With r2SCAN molecular dynamics, we obtain for the recoil ejection of SiF from the surface of Si(111), with one Cl on each top Si atom, then modified (Cl replaced by F: 2.6 per nm²) (kick along the outward normal to the group SiF as a whole, which has 3 Si-Si bonds to the surface and whose Si lies 2.06 Å below the highest atom, 1.15 nm² cell at 0 K, one trajectory after a recoil of 7.731 eV) a vertical displacement of SiF at 9.38 fs of 0.52 Å, a vertical displacement of SiF at 19.9 fs of 1.03 Å, a vertical displacement of SiF at 33.34 fs of 1.54 Å, a vertical displacement of SiF at 49.5 fs of 2.03 Å, a vertical displacement of SiF at 67.37 fs of 2.52 Å and a vertical displacement of SiF at 86.85 fs of 3.00 Å.